DFT results

When Fe₅B₆ (Cmmm) is calculated with r²SCAN, the magnetisation μ0M in r2SCAN is 1.23 T, the self-consistent anisotropy field in r2SCAN is 0.9 T, the self-consistent bound on the energy product in r2SCAN is 301 kJ/m³ and the self-consistent magnetic hardness κ in r2SCAN is 0.62.

We ran r²SCAN on Mn₆FeZnN₂ (P4/mmm) and found that its magnetisation μ0M in r2SCAN is 0.00 T.

When FeCo₅Ge₃ (P6₃/mcm) is calculated with r²SCAN, the magnetisation μ0M in r2SCAN is 0.50 T.

We ran r²SCAN on Mn5Ga2Si (I4/mmm) and found that its magnetisation μ0M in r2SCAN is 0.76 T.

We ran r²SCAN on VS (P6₃/mmc) and found that its magnetisation μ0M in r2SCAN is 0.00 T.

When Fe₆CoAl (P4/mmm) is calculated with r²SCAN, the magnetisation μ0M in r2SCAN is 2.14 T, the self-consistent anisotropy field in r2SCAN is 0.2 T, the self-consistent bound on the energy product in r2SCAN is 254 kJ/m³ and the self-consistent magnetic hardness κ in r2SCAN is 0.19.

We ran r²SCAN on FeIr4 (I4/m) and found that its magnetisation μ0M in r2SCAN is 0.00 T.

When L10 MnPd is calculated with r²SCAN, the magnetisation μ0M in r2SCAN is 0.00 T.